DFT results

| crystal | symmetry | functional | theoretical energy gap [eV] |
|---|---|---|---|
| Li3Ga5N6 | Cm | hybrid DFT (HSE06) | 2.84 |